Q: What does PBE give for TaRuIrCo [Pmmm, No. 47] (uniaxial strain ∥ [010]: +1.2%)?
A: The longest distance from Co to its first shell of neighbours is 2.733 Å and the mean transverse strain is -0.371 %.

Q: What does PBEsol give for Co4HfZrSi4 [C2/m, No. 12] (uniaxial strain ∥ [100]: -2%)?
A: The longest distance from Co to its first shell of neighbours is 2.224 Å and the mean transverse strain is 0.605 %.

Q: What does LDA give for CoNiO2 [P2/m, No. 10] (+2.4% (001) biaxial strain)?
A: The longest distance from Co to its first shell of neighbours is 2.089 Å and the strain normal to the (001) plane is -2.021 %.

Task: estimate the PBEsol result for CoAu2Cu [C2/m, No. 12] (under an applied pressure of 6 GPa).
Answer: longest distance from Co to its first shell of neighbours 2.775 Å and change in volume -3.110 %

Task: estimate the PBEsol result for CoWP [Pnma, No. 62] (uniaxial strain ∥ [010]: +3%).
Answer: longest distance from Co to its first shell of neighbours 2.352 Å and mean transverse strain -0.878 %

Q: What does PBE give for MnFeCo2Ni4 [Pmm2, No. 25] (uniaxial strain ∥ [100]: -1%)?
A: The longest distance from Co to its first shell of neighbours is 2.547 Å and the mean transverse strain is 0.351 %.

Q: What does PBEsol give for CoNiAl2 [Pm, No. 6] (-0.8% (001) biaxial strain)?
A: The longest distance from Co to its first shell of neighbours is 3.033 Å and the strain normal to the (001) plane is 0.439 %.

Task: estimate the PBEsol result for FeCoPtNi [Pmmm, No. 47] (-1.2% (010) biaxial strain).
Answer: longest distance from Co to its first shell of neighbours 2.581 Å and strain normal to the (010) plane 1.421 %

Q: What does PBE give for MnFe2CoNi8 [Pmm2] (+2.4% uniaxial strain along [010])?
A: The longest distance from Co to its first shell of neighbours is 2.577 Å and the mean transverse strain is -0.775 %.

Task: estimate the PBE result for CoNiSn2 [Pmm2, No. 25] (uniaxial strain ∥ [100]: -1.2%).
Answer: longest distance from Co to its first shell of neighbours 3.052 Å and mean transverse strain 0.517 %

Q: What does PBE give for CoNi3B2 [Fmm2] (-1.5% uniaxial strain along [001])?
A: The longest distance from Co to its first shell of neighbours is 2.716 Å and the mean transverse strain is 0.454 %.

Q: What does PBEsol give for FeCo2 [C2/m, No. 12] (uniaxial strain ∥ [001]: -1.5%)?
A: The longest distance from Co to its first shell of neighbours is 2.512 Å and the mean transverse strain is 0.426 %.

Q: What does PBEsol give for LaCoAl4 [Pmma] (-2.4% uniaxial strain along [001])?
A: The longest distance from Co to its first shell of neighbours is 2.565 Å and the mean transverse strain is 0.514 %.

Task: estimate the PBEsol result for Fe5Co3Ni2 [Cmmm, No. 65].
Answer: longest distance from Co to its first shell of neighbours 2.550 Å

Task: estimate the PBE result for TiPt2CoSi4 [Pm, No. 6] (uniaxial strain ∥ [010]: +0.75%).
Answer: longest distance from Co to its first shell of neighbours 2.438 Å and mean transverse strain -0.256 %

Q: What does PBE give for Fe3Co2Pt [Imma, No. 74] (+0.5% (001) biaxial strain)?
A: The longest distance from Co to its first shell of neighbours is 2.820 Å and the strain normal to the (001) plane is -0.525 %.

Q: What does PBE give for Co3NiSi8 [Cmmm, No. 65] (uniaxial strain ∥ [100]: +1%)?
A: The longest distance from Co to its first shell of neighbours is 2.335 Å and the mean transverse strain is -0.311 %.

Q: What does r2SCAN give for CoNi2Si6 [Immm, No. 71] (uniaxial strain ∥ [010]: -2%)?
A: The longest distance from Co to its first shell of neighbours is 2.302 Å and the mean transverse strain is 0.752 %.

Task: estimate the PBE result for Fe2Co2Pd3Ni [P2/m, No. 10] (+0.8% (001) biaxial strain).
Answer: longest distance from Co to its first shell of neighbours 2.716 Å and strain normal to the (001) plane -0.493 %

Task: estimate the PBE result for CoCuAl2 [Cmme, No. 67] (+3% (001) biaxial strain).
Answer: longest distance from Co to its first shell of neighbours 3.124 Å

Q: What does PBEsol give for Mn2CoNiP2 [Pmn21, No. 31] (+1.5% (001) biaxial strain)?
A: The longest distance from Co to its first shell of neighbours is 2.729 Å and the strain normal to the (001) plane is -1.079 %.

Q: What does LDA give for FeCo2Ni3 [P2/m, No. 10] (+1% (001) biaxial strain)?
A: The longest distance from Co to its first shell of neighbours is 2.475 Å and the strain normal to the (001) plane is -0.558 %.

Task: estimate the LDA result for FeCo2NiB4 [Pm, No. 6] (-1% (010) biaxial strain).
Answer: longest distance from Co to its first shell of neighbours 2.126 Å and strain normal to the (010) plane 0.979 %

Task: estimate the PBE result for RuCo4Si10 [Immm, No. 71] (+0.75% (001) biaxial strain).
Answer: longest distance from Co to its first shell of neighbours 2.344 Å and strain normal to the (001) plane -0.895 %